First-principles data

Task: estimate the DFT-r2SCAN result for a (100)-oriented Ta₂Nb₃O₁₂ surface (Pbcn, #60).
Answer: adsorption energy E_ads of H at the r2SCAN level -0.20 eV, adsorption energy E_ads of Cl at the r2SCAN level -1.82 eV and r²SCAN adsorption energy difference ΔE_H* − ΔE_Cl* 1.62 eV

Q: What does DFT-r2SCAN give for the (0001) surface of CsNi4As2 (P63/mmc)?
A: The adsorption energy E_ads of H at the r2SCAN level is 0.11 eV, the r2SCAN Ead(CO) is -1.39 eV and the r²SCAN adsorption energy difference ΔE_H − ΔE_CO is 1.50 eV.

Task: estimate the DFT-r2SCAN result for a (001)-oriented Sc₂Ti₃CN₄ surface (I4/mmm, #139) (slab: large).
Answer: adsorption energy E_ads of H at the r2SCAN level 0.50 eV

Q: What does DFT-r2SCAN give for a (010)-oriented La₃CuO surface (Cmcm, #63)?
A: The adsorption energy E_ads of H at the r2SCAN level is -0.82 eV, the r2SCAN Ead(CH₃) is -0.13 eV and the r²SCAN adsorption energy difference ΔE_H − ΔE_CH₃ is -0.68 eV.